Calculated properties

Compound  Symmetry  System  Functional  Remark  Result
gas-phase dissociation HfCpF → HfCp + F  -  -  ωB97M-V//ωB97X-D3(BJ)  not checked against measurements; spin-contaminated  BDE at 0 K 6.93 eV
one K atom on free-standing monolayer 1T-SnS2 with two S vacancies, one in each face and as close as they can be  -  at the transition state for passing through  r2SCAN+rVV10  the highest hop lies on one face, not in the crossing  vertical distance from the sheet midplane 2.88 Å; Bader charge of K 0.88 e; atomic moment of potassium by Hirshfeld analysis 0.06 μ_B; net spin moment 1 μ_B; shortest K–S interatomic distance 3.16 Å; shortest K–Sn interatomic distance 3.69 Å
interstitial O in amorphous InGaZnO4  -  charge -2, as an oxide ion, with O bonded to Zn at 1.91 Å, In at 2.06 Å, Zn at 2.18 Å, In at 2.23 Å  DFT-r2SCAN  a learned potential made the glass  harmonic wavenumber of the highest localised defect vibration (host immobilised) 658 cm-1; Bader charge of that O -1.30 e
gas-phase reaction InI3 + H2S → InI2(SH) + HI  -  -  r2SCAN-D4//PBE0-D3(BJ)  not checked against measurements  heat of reaction at 298 K (ΔH, negative if exothermic) 49.7 kJ/mol
4H-SiC  P63mc  interstitial O, 4H polytype, charge -1, spin 1/2, about Cs symmetry, nucleus: O with 1 C at 1.41 Å and 2 Si at 1.63 to 2.01 Å, part of the defect, 1.63 Å from the atom with the most spin  r2SCAN on HSE06 geometries  this charge is never the stable one; probably depends on the cell's size; in a test radical the isotropic part was over 25% off the all-electron value  isotropic part of the ¹⁷O hyperfine tensor -39.8 MHz; uniaxial hyperfine constant b of the oxygen-17 nucleus (A∥ = a + 2b) -0.35 MHz
the reaction Ni(Me-amd)2(g) + 2/3 Si3H8(g) → NiSi2(s) + 2 CH3NC(CH3)NCH2(g) + 11/3 H2(g)  -  Me-amd: N,N'-dimethylacetamidinate  optB88-vdW//rev-vdW-DF2  this method missed its lab check, putting depositions too far uphill  electronic energy change of the reaction, ΔE 0.60 eV; reaction free energy at 200 °C with each gas at 1 bar -2.09 eV; reaction free energy at 300 °C with each gas at 1 bar -2.56 eV; reaction free energy at 400 °C with each gas at 1 bar -3.04 eV
Ti at the Σ11 (332)[1-10] symmetric tilt grain boundary in bcc Mo  -  one solute atom per 0.93 nm²  DFT-r2SCAN  only its sign was checked against measurements  Rice-Wang change in work of separation per solute atom, solute left in its as-cleaved position (negative if embrittling) -0.05 eV; Δ(2γ_int), solute left at its as-cleaved site -0.01 J/m^2
nickel monosilicide (NiSi)  Pnma, orthorhombic  V_Si–P complex, P with 6 Ni and 2 Si neighbors, incl. vacancy formation, μ_P from PH3 with H2 released, μ_Si from pure Si  r2SCAN+rVV10 on rescaled r2SCAN geometries  not checked against measurements  solution energy E_sol excluding zero-point energy 0.01 eV; solution energy with zero-point vibrational energy (ZPVE) evaluated at the r2SCAN level -0.17 eV
aluminum monophosphide (AlP)  F-43m, cubic  substitutional C on the P site at the (111) intrinsic stacking fault, in the q = -1 charge state  HSE06 on r2SCAN geometries (VASP)  not checked against measurements; uncertain by about 0.005 eV from the potential step across the fault  dopant segregation energy at the site closest to the fault plane, taken from the side of the polar fault with the lower dopant energy, negative values meaning segregation is favored 0.029 eV; minimum segregation energy over sites near the planar fault, for the side of the polar fault on which the defect has the lower energy, negative if bound to the fault 0.011 eV
CH3O/θ-CuAl2(001), Al-terminated surface  -  periodic surface cell of 1.46 square nanometres  rev-vdW-DF2  the surface itself rearranges; may be far too high, as forms that rebuild the surface were set aside  Φ(θ = 9.6 nm⁻²) 1.93 eV; Φ(θ = 10.9 nm⁻²) 2.39 eV; layer-averaged Bader charge of the adsorbates at a surface density of 10.9 nm⁻² -0.91 e
tetragonal (P42/nmc) ZrO2 with La on 12.5% of the cation sites, Ti on 6.25% of the cation sites and compensating vacancies on 3.12% of the O sites  -  stress-free, one quasi-random Zr26La4Ti2O62 cell  DFT (LDA)  the same calculation in r2SCAN+rVV10 missed its lab check; the tetragonal cell is distorted, and is tetragonal only on average  average clamped static dielectric constant 33.8; smallest principal static relative permittivity, strain-clamped 28.7; intermediate principal component of the static permittivity tensor (clamped) 34.7; highest principal component of the static clamped-strain permittivity 38.1
elementary step SiClN(CH3)2* → N(CH3)2* + SiCl* over the Si termination of C49-TiSi2(021) indexed with a < c < b  -  -  optB88-vdW//rev-vdW-DF2  the same calculation in rev-vdW-DF2 missed its lab check  reaction barrier measured from the adsorbed reactant 0.33 eV